Computed values

Cl at a vacancy trap on the Ni sublattice of trigonal Ni2Al3 (P-3m1) (Cl coordinated by 4 Al) was studied in DFT-r2SCAN, where its shortest Cl-Al distance equals 2.12 Å and its distance of Cl from the nearest ideal Ni site (a vacated one) equals 0.69 Å. Within rev-vdW-DF2//r2SCAN+rVV10, the etch step *GaF + HCl(g) → *GaF-Cl + H (on 1 N) (HCl splitting its H-Cl bond) on GaN(10-10) surface with one terminal Ga-F bond per top-layer Ga and one terminal N-H bond per top-layer N (lateral cell size: 0.99 nm²) (remark: not checked against measurements) is found to have an activation barrier (from the adsorbed state) of 2.49 eV, a transition-state energy (relative to the separated reactants) of 2.08 eV and a reverse barrier of 1.65 eV. The ligand transfer F* + BCl3 → Cl* + BFCl2, which hands Cl to a top Al atom (originally bonded to 3 N and 3 F) on AlN(0001) with 75 % F coverage relative to top-layer Al (in-plane supercell area: 1.33 nm2) was studied in r2SCAN+rVV10 (remark: the polar slab has an unscreened field), where its length of the new Cl-Al bond in the product equals 2.62 Å. the reaction Hf(CH3)Cp2* → Hf(CH3)(Cp)* + (Cp)* on Si-terminated HfSi(210) (axes b < c < a) was studied in rev-vdW-DF2 (remark: this method missed its lab check), where its activation barrier from the adsorbed reactant equals 0.30 eV. The etch step (*N)(*O)2Si(OH) + H2O(g) + H2O(g) → (*O)2Si(OH)2 + *NH + H2O(g) (H2O breaking the Si-N back bond, with a second H2O as the proton's relay) on amorphous Si2N2O terminated with 1.7 NH2, 3.4 OH and 3.4 NH groups per nm² (Si site with initial Si-O bond lengths of 1.62, 1.63 and 1.63 Å and Si-N of 1.71 Å, cleavage of the 1.71 Å bond, 1.18 nm² surface cell) was studied in HSE06-D3(BJ)//r2SCAN+rVV10 (remark: one patch of a glass that a learned potential made; one site of one small amorphous model; the surface is metastable, as it has a lower form), where its calculated gap of the thin slab with its surface states (before the step) equals 5.24 eV, its highest occupied level of the slab (before the step, relative to vacuum) equals -6.43 eV, its lowest unoccupied level of the slab (before the step, relative to vacuum) equals -1.19 eV and its calculated gap of the thin slab with its surface states (at the transition state) equals 5.14 eV. A surface Hf atom (bonded to 5 O and F, and to F of the adsorbate; 3.2 Å below the adsorbate-free surface's top heavy atom; one of 2 alike) beside reacted XeF2 (split into Xe (with no bond to the surface) and 2 × F (on Hf)) on amorphous HfO2 with 6.7 F per nm² (coverage 0.84 per nm²) was studied in r2SCAN ΔSCF on r2SCAN+rVV10 geometries (remark: its lab check passed, but had no case like this; one small patch, and a learned potential made the glass; the surface is metastable, as it has a lower form; other products may be lower; less sure for a transition metal in a compound), where its core-level Hf 4f7/2 binding-energy shift (relative to the substrate's own line) equals 0.42 eV, its initial-state part of the Hf 4f7/2 shift (relative to the substrate's own line) equals 0.15 eV and its final-state (screening) part of the Hf 4f7/2 shift (relative to the substrate's own line) equals 0.27 eV. interstitial Rh in amorphous TiSi2O6 (q = +1, cell-to-cell mean) was studied in PBEsol on r2SCAN geometries (remark: not checked against measurements; a learned potential made the glass), where its barrier to migrate 10 Å from its lowest site equals 1.27 eV. CH3 adsorbed on Al-terminated RuAl(100) precovered with 14.9 F per nm² (1.07 nm² cell) was studied in rev-vdW-DF2 (remark: this method missed its lab check on clean surfaces; the surface itself rearranges), where its adsorption energy (negative if bound) equals -0.85 eV and its change in adsorption energy from the clean surface (positive if weaker) equals 1.50 eV. Within PBEsol on HSE06 geometries, the carbon-titanium pair (CSi–TiSi) in 4H-carborundum (4H polytype, charge -1, spin 1/2, on the quasi-cubic site of Si and the quasi-cubic site of Si, about C1 symmetry, nucleus: Si with 4 C at 1.83 to 1.90 Å, 3.15 Å from the atom with the most spin) (remark: rough, as it's sensitive to the k-mesh; the isotropic part lacks core polarization) is found to have an isotropic ²⁹Si hyperfine coupling a of -52.7 MHz and an axial ²⁹Si hyperfine coupling b (A∥ = a + 2b) of -1.19 MHz. the elementary step Ti(N(CH3)2)2(NH3)Cl2(ads) → Ti(N(CH3)2)2(NH2)Cl2(ads) + H(ads) on N/Ti-terminated TiN(100) was studied in r2SCAN+rVV10//rev-vdW-DF2 (remark: the same calculation in rev-vdW-DF2 missed its lab check), where its activation barrier from the adsorbed reactant equals 1.34 eV. Within RPBE on rescaled r2SCAN geometries, cleavage along a (111) plane doped with Re at Co sites in cubic cobalt disilicide (Fm-3m) (fluorite prototype, 2.05 Re/nm² or 1 per 4 primitive cells in the plane, uncharged cell, cleavage between planes with d = 1.53 Å, Si outermost on both fracture surfaces) (remark: not checked against measurements) is found to have a change in the rigid work of separation per Re atom (from the pure crystal's) of -0.37 eV, a peak traction (in rigid separation, estimated at r2SCAN's peak opening) of 24.4 GPa and a relative change in the peak traction (from the pure crystal's, estimated at r2SCAN's peak opening) of -2.9 %. Within r2SCAN+rVV10//rev-vdW-DF2, the reaction Ti(N(CH3)2)3(Cp)* → Ti(N(CH3)2)2(Cp)* + N(CH3)2* on Si-terminated TiSi(210) (axes b < c < a) (remark: the same calculation in rev-vdW-DF2 missed its lab check) is found to have an activation barrier from the adsorbed reactant of 0.66 eV and an energy of the transition state relative to the gas-phase reactant of -0.61 eV. Within PBEsol on HSE06 geometries, an O vacancy with added 2 F (charge 0; 0.2 Å into the Si0.75Ge0.25 from the Si0.75Ge0.25/SiO2 interface at the channel's upper face; nearest its centre are Si at 1.0 Å, F at 1.4 Å and O at 1.7 Å) in a stack of HfO2/SiO2 on s-Si0.75Ge0.25(001) (pseudomorphic to Si) (remark: atoms' shifts narrowly missed their lab check; one small model of the interface; the alloy is an ordered stand-in) is found to have an initial-state Si 2p binding-energy shift caused by the defect (one atom 4.4 Å from the defect's centre) of -0.05 eV, an initial-state O 1s binding-energy shift caused by the defect (one atom 4.7 Å from the defect's centre) of -0.32 eV, an initial-state Si 2p binding-energy shift caused by the defect (one atom 4.7 Å from the defect's centre) of 0.09 eV, an initial-state Si 2p binding-energy shift caused by the defect (one atom 5.0 Å from the defect's centre) of -0.02 eV, an initial-state Si 2p binding-energy shift caused by the defect (one atom 5.1 Å from the defect's centre) of -0.10 eV and an initial-state Si 2p binding-energy shift caused by the defect (one atom 5.2 Å from the defect's centre) of -0.06 eV. Within PW6B95-D3(BJ)//ωB97X-D3(BJ), the product-complex minimum on the gas-phase potential energy surface for the protolysis Ni(CH2CHCH2)2 + HBr → Ni(CH2CHCH2)Br + CH3CHCH2 (spin multiplicity 1) (remark: not checked against measurements) is found to have an enthalpy at 298 K relative to the separated reactants of -125.2 kJ/mol. the aqueous conversion of [Co(C2H4NO2)3]⁻ (octahedral, quartet, ligand bound by 3 amine N and 3 carboxyl O) to [Co(C2H4NO2)3(H2O)]⁻ (octahedral, quartet, ligand bound by 3 amine N and 2 carboxyl O) (balanced by liquid water; ligand, in any protonation state: glycinate) was studied in r2SCAN-D4/SMD//B3LYP-D4 with no outer waters (remark: not checked against measurements), where its standard Gibbs energy change at 25 °C equals 24.7 kJ/mol. the aqueous cleavage of the In-N bond of In(OH)2(H2O)-NH2 (a cluster model of InN) by H3PO4 (3 further explicit waters, etchant at 1 mol/L, a path on which the metal first binds the new group) was studied in ωB97M-V/SMD//B3LYP-D4 (remark: this method missed its lab check; the metal has fewer neighbors than in many solids, so may react far more easily than its film; the metal may hold too few waters; ωB97M-V's barriers on metals are below measured ones), where its gas-phase electronic part of the Gibbs energy barrier at 25 °C equals 161.6 kJ/mol, its continuum solvation part of the Gibbs energy barrier at 25 °C equals -95.0 kJ/mol, its zero-point part of the Gibbs energy barrier at 25 °C equals -8.4 kJ/mol, its thermal enthalpy part of the Gibbs energy barrier at 25 °C equals 1.5 kJ/mol and its entropic (-TΔS) part of the Gibbs energy barrier at 25 °C equals -4.8 kJ/mol. Within r2SCAN + transition-state theory with a kT/h prefactor, an O vacancy near the interface of amorphous Hf0.5Zr0.5O2 on amorphous SiO2 (1.2 Å into the amorphous Hf0.5Zr0.5O2 from interface 1, total charge 0, reaction: the O vacancy + H2 → 2 H on its cations) (remark: one path at one site in one model; the H2 is bound to the site; not checked against measurements) is found to have a log10 of the zero-point-corrected reverse rate per second (at 125 °C) of -10.3 and a log10 of the zero-point-corrected reverse rate per second (at 400 °C) of -0.6. The band of the antisymmetric Ru-C stretch of CH bonded to two C and Ru (mixed with the skeletal bend at CH bonded to two C and Ru; one mode per cell) at the reacting site before the step O-Ru(C5H5)* + H2O → O-Ru(OH)* + CpH (earlier: RuCp2 binds at O-H and loses Cp as CpH) on α-cristobalite SiO2(101) with 4.9 single silanols per nm² (1.6 nm² cell) was studied in rev-vdW-DF2, where its mean length of the stretching bonds equals 2.096 Å. An O atom (bonded to 1 In and 2 Ga at 1.85 to 2.08 Å) in amorphous In-Ga oxide (In:Ga = 1:1) (defect-free, quenched sample 5) was studied in r2SCAN with semicore states (remark: such values missed their lab check; a learned potential made the glass), where its quadrupole coupling C_Q of ¹⁷O equals 3.98 MHz. Chlorine diffusing interstitially in tetragonal TiAlN2 (I41/amd) (Cl on the N site with that N atom displaced, slowest direction, along [001]) was studied in PBEsol + harmonic transition-state theory on rescaled r2SCAN geometries and vibrations (remark: not checked against measurements; the small cell strains the interstitial, raising its energy; the small cell strains the saddle, raising its energy; a lower path may have been missed; most of the impurity would be trapped at vacancies, so a measured diffusivity would be lower), where its log10 of the diffusivity in m²/s (100 °C) equals -60.4, its log10 of the diffusivity in m²/s (400 °C) equals -36.5, its log10 of the diffusivity in m²/s (800 °C) equals -25.4, its activation energy of diffusion (Arrhenius slope at 400 °C) equals 3.97 eV and its log10 of the diffusion prefactor D0 in m²/s (400 °C) equals -6.8. Within PBE0-D3(BJ) on r2SCAN+rVV10 geometries, the reaction Si-O + HF → Si-F + H-O of one molecule with one Si-O bond in amorphous CaMgSi2O6 (at one 1.65 Å bond picked as typical, with the attacked Si bonded to 4 O, and the leaving O to 2 Si at an angle of 121° to the bond) (remark: a learned potential made the glass) is found to have a calculated gap of the cell at Γ (before the molecule comes) of 6.39 eV, a calculated gap of the cell at Γ (with the molecule beside it, before it reacts) of 6.46 eV, a calculated gap of the cell at Γ (at the transition state) of 6.40 eV and a calculated gap of the cell at Γ (in the product) of 6.37 eV. Within DFT-PBEsol, Y-substituted Al0.67Sc0.33N in the layered hexagonal phase, kept flat, with Y at 16.7% cation-site occupancy (film constrained in plane to the (0001) net of the wurtzite phase, equibiaxial strain +1%, alloy modeled by one Al24Sc16Y8N48 SQS) (remark: not checked against measurements) is found to have an energy relative to the wurtzite film of 93.3 meV per formula unit. Within PBEsol ΔSCF on r2SCAN+rVV10 geometries, an In atom (bonded to 3 C, and to O of the surface) of intact adsorbed InMe3 on hydroxylated (-111) surface of monoclinic ZrO2 with 4.5 bridging OH groups per nm² (adsorbate coverage of 0.75 per nm²) (remark: its lab check passed, but had no case like this; its calibration, in a metal, may not carry over; a bond of the surface opens) is found to have a core-level In 3d5/2 binding energy (from the vacuum level of the adsorbate-free surface, calibrated to one measured line) of 448.46 eV. A substitutional platinum impurity (PtC) in diamond (carbon) (charge -2, spin 1, about C3v symmetry, nucleus: Pt with 7 C at 1.89 to 2.52 Å, part of the defect and with the most spin) was studied in r2SCAN on HSE06 geometries (remark: transition-metal guests' couplings missed their lab check; the ground state is unsure; the orbital term is left out, and may be large; in a test radical the isotropic part was over 25% off the all-electron value), where its axial ¹⁹⁵Pt hyperfine coupling b (A∥ = a + 2b) equals -213 MHz.